{"formula": "amorphous Si₃N₄ with surface densities of 4.3 NH₂ and 4.3 NH per nm²", "case": "reaction NH2* + Si(nBu)(OH)3 → C4H11O3Si* + NH3 (Si(nBu)(OH)3 = butyltrihydroxysilane), slab cell with a surface area of 1.16 nm²", "xc": "optB88-vdW//r2SCAN+rVV10", "remark": "r2SCAN+rVV10 missed its lab check on barriers; its edge-sharing tetrahedra may be unusually reactive; one patch of a glass that a learned potential made; the slab has a lower form", "activation barrier from the adsorbed state [eV]": 1.07, "transition-state energy referenced to the reactants at infinite separation [eV]": -0.47}
{"formula": "Cu", "sg": "Fm-3m", "case": "Sc on Cu's site at the top of the slip by 1/6[11-2] on (111)", "xc": "r2SCAN meta-GGA", "remark": "not checked against measurements", "E_seg at the site nearest the fault plane, negative for binding [eV]": -0.120, "change in fault energy per 1% of sites, estimated for a dilute random solid solution [mJ/m²]": -6.6}
{"formula": "a polycrystalline bcc Mo interconnect line with a 1 nm nonconducting liner", "case": "trench twice as deep as wide, 295 K, diffuse walls, grains as long as the conductor is wide", "xc": "r2SCAN + a Boltzmann-Landauer line model", "remark": "not checked against measurements; some of the line model's inputs missed their lab checks; the comparison may favor copper; the grain boundaries' resistance may not be converged", "ratio of line resistance to that of Cu with a 2 nm liner, 10 nm trench": 1.36, "ratio of line resistance to that of Cu with a 2 nm liner, 20 nm trench": 1.99, "ratio of line resistance to that of Cu with a 2 nm liner, 50 nm trench": 2.53}
{"formula": "Ag₁₆Ca₆N", "sg": "#229", "case": "structure optimized with r2SCAN", "xc": "DFT (PBEsol)", "Sharvin conductance per unit area through the (001) plane [×10¹⁵ S/m²]": 0.303, "Sharvin conductance per unit area through the (110) plane [×10¹⁵ S/m²]": 0.293, "Sharvin conductance per unit area through the (111) plane [×10¹⁵ S/m²]": 0.297}
{"formula": "wurtzite GaN", "sg": "P63mc", "case": "Nb on Ga's site, net spin 0 μB at charge +2 and 1 μB at charge +1", "xc": "DD-r2SCAN", "(2+/1+) defect level above the top of the valence band [eV]": 2.54, "(2+/1+) defect level below the bottom of the conduction band [eV]": 1.15}
{"formula": "Ti-alloyed polar Pca2₁ HfO₂ with Ti on 18.8% of cation sites", "case": "stress-free, Hf₂₆Ti₆O₆₄ SQS supercell, one configuration", "xc": "HSE06 hybrid DFT", "remark": "not checked against measurements; uncertain, as one strain is very soft", "Hill-averaged bulk modulus [GPa]": 76, "G_H [GPa]": 66}
{"formula": "F-terminated Si(100)-(2×1) (one F per dimer atom)", "case": "etch step F2(g) → F (on a further Si and a further Si) + F (on the site's neighbour Si), with the surface's Si-Si parted (the first reaction of F2 near the Si-Si dimer bond of (*O)2(*SiF)SiF; O inserted in two of its back bonds), 1.18 nm² slab model", "xc": "HSE06-D3(BJ)//r2SCAN+rVV10", "remark": "not checked against measurements", "adsorption energy E_ads before reaction (negative = exothermic) [eV]": -0.04, "reaction energy from separated reactants to product [eV]": -6.33}
{"formula": "Hacac(ads) on Rh(111)", "case": "Hacac: acetylacetone (enol)", "xc": "rev-vdW-DF2", "nearest-neighbour C_ads–Rh_surf distance [angstrom]": 2.14, "nearest-neighbour O_ads–Rh_surf distance [angstrom]": 2.06, "d_max(C-C) within the adsorbate [angstrom]": 1.51, "r_max(C–O), adsorbate-internal bonds [angstrom]": 1.40}
{"formula": "(001) TiO₂/ZrO₂ SL (anatase)", "case": "3 and 1 cation planes in turn, stress-free, space group P21, the ideal anatase cell's axes a ≤ b, single domain at 0 K and fixed strain", "xc": "DFT-LDA", "remark": "the same calculation in r2SCAN+rVV10 missed its lab check; the cell is polar, so this may be a frozen ferroelectric's response", "relative permittivity perpendicular to the layers, evaluated between ±1 MV/cm": 24.5, "induced dipole moment per unit volume perpendicular to the layers at 1 MV/cm [μC/cm2]": 2.08, "energy storage density at 1 MV/cm perpendicular to the layers [J/cm³]": 1.03}
{"formula": "non-crystalline In–Ga–Zn oxide with [In]:[Ga]:[Zn] = 5:1:3", "case": "O atom (bonded to 3 In and 1 Ga; 2.88 Å from the defect) at an O vacancy (charge +2; the missing O was bonded to 3 In and 1 Zn; nearest metals In at 2.3 Å, In at 2.7 Å, Zn at 2.7 Å, In at 2.8 Å and In at 3.4 Å)", "xc": "HSE06 on r2SCAN geometries", "remark": "such values missed their lab check; a learned potential made the glass; includes a lasting rearrangement of the glass", "electric quadrupole coupling constant C_Q of the O-17 nucleus [MHz]": -4.64}
{"formula": "gaseous Mg(SMe)2", "case": "name: bis(methanethiolato)magnesium", "xc": "ωB97X-D3(BJ)", "Hirshfeld atomic charge of Mg [e]": 0.62, "Hirshfeld charge on each methanethiolato ligand [e]": -0.31}
{"formula": "amorphous In-Ga-Zn oxide (In:Ga:Zn = 3:1:1)", "case": "In atom (bonded to 5 O; 2.68 Å from the defect) at interstitial H (charge -1; as H on metal; nearest metals Zn at 1.7 Å, In at 1.9 Å, Zn at 2.3 Å, In at 2.7 Å and In at 3.3 Å)", "xc": "r2SCAN meta-GGA", "remark": "not checked against measurements; a learned potential made the glass; usually not the lowest form at this charge; includes a lasting rearrangement of the glass; without the cell's charged background, about 0.2 eV higher per unit of positive charge; with the core hole its sign may differ", "initial-state In 1s core-level shift (CLS) from the mean In binding energy in the defect-free film [eV]": -0.20, "In 1s binding energy shift without final-state effects, relative to the same atom in the absence of the defect [eV]": -0.07}